First-principles data

We ran the study of adsorption in HSE06+D4 (starting from r2SCAN+rVV10's structures) on intermetallic IrPt4Cu9Ga2(041) surface (Cmmm) and found that its C adsorption energy (HSE06+D4) is 2.58 eV.